DFT results

LDA run on As₃PSc₄ in Pm3̄m, cubic finished: mixing energy relative to ScAs and ScP in the Fm3̄m structure = 8.093 meV/atom
r2SCAN run on AsPSc₂ in P4/mmm, tetragonal (remark: doubtful: it includes the strain energy of another functional's geometry) finished: mixing energy relative to ScAs and ScP in the Fm3̄m structure = 10.89 meV/atom